DFT results

1. tetragonal ZrVGe (P4/nmm, no. 129): DFT-r2SCAN (remark: With all its spins parallel, the crystal lies 12 meV per spin above this order in r2SCAN, which is far less than in the model. So its spins don't follow the model, and none of these values can be relied on) mean local plus induced spin moment per V atom 0.77 μB
2. triclinic CoC$_{2}$O$_{4}$·4H$_{2}$O (P$\bar{1}$, no. 2): r2SCAN+U+rVV10 net magnetic moment μ 0.00 μB per atom